1. Ca2HgGe (I4/mmm): LDA average volume per atom 23.3 Å^3/atom
2. ordered PbZnSe1.5Te0.5 (Pm, No. 6): LDA calculated minimum direct energy gap 0.935 eV
3. PtPd6Cu (Fm-3m, No. 225): HSE06 average volume per atom 14.6 Å^3/atom
4. BeCd4S5 (I-4, No. 82), pressure: 2 GPa: GGA-PBEsol static ε_r 9.4
5. SrLaAg2Ga2 (P-3m1, No. 164): SevenNet-l3i5 (machine-learned potential) elastic constant C44 15.52 GPa, ν_H 0.322, longitudinal sound velocity v_l (polycrystalline) 3.296 km s⁻¹, transverse elastic wave velocity in the polycrystal 1.688 km s⁻¹, elastic-constant Debye temperature T_D 190.9 K
6. C16 Zr2Ni (I4/mcm), +2.25% uniaxial strain along [110]: HSE06 min. optical phonon freq. at Γ (imag. as negative) 123.5 1/cm
7. Ca4N2HI (R-3m, No. 166): PET-MAD-S 1.6+D3(BJ) (machine-learned potential) average volume per atom 18.8 Å^3/atom
8. CuAu-ordered CuInS2 (P-4m2), +3% biaxial strain in the (110) plane: SevenNet-l3i5+D3(BJ) (machine-learned potential) total energy per atom referenced to zero strain 6.649 meV per atom, mean in-plane stress (negative in compression) 1.657 GPa
9. Zn2GeTe4 (I-42m, No. 121): PBEsol+D3(BJ) (remark: doubtful: it includes the strain energy of another functional's geometry) E_form -0.10 eV atom⁻¹
10. Nb4InC2P (P-6m2, No. 187): GGA-PBEsol bulk resistivity at room temperature 25.4 micro-ohm cm
11. chalcopyrite CuInSe2 (I-42d, No. 122): HSE06 calculated electronic band gap 0.76 eV [lab value: band gap 1.06 eV (0 K)]
12. TiVNi2Si4 (P4/mmm, No. 123): r²SCAN E_form -0.42 eV atom⁻¹
13. Ag2GeS2Te (Cmc21), +4.5% shear strain between [010] and [001]: HSE06 calculated minimum direct energy gap 1.393 eV, total energy per atom referenced to zero strain 2.524 meV per atom, stress in shear 0.699 GPa
14. GeSi9 (Imm2): PET-OMAD-S (machine-learned potential) E_form 0.00 eV atom⁻¹
15. CuCrSe2 (R3m, No. 160): MACE-MPA-0 (machine-learned potential) min. optical phonon freq. at Γ (imag. as negative) 71.60 1/cm
16. ordered Sn0.8Ge0.2Se0.2Te0.8 (R3m, No. 160): HSE06 E_form -0.24 eV atom⁻¹